compound & system & method & remark & ⁷¹Ga quadrupolar coupling constant C_Q [MHz] \\
\hline
amorphous form of InGaZnO4 & Ga atom (bonded to 4 O; 3.32 Å from the defect) at interstitial H (charge -1; as a hydroxyl; nearest metals Ga at 2.4 Å, Ga at 2.4 Å, Zn at 2.6 Å, Zn at 3.1 Å and Zn at 3.1 Å) & LAK on r2SCAN geometries & such values missed their lab check; a learned potential made the glass; metals trap two of the electrons, and in HSE06 such forms are almost never as stable as charge +1; includes a lasting rearrangement of the glass & 14.4 \\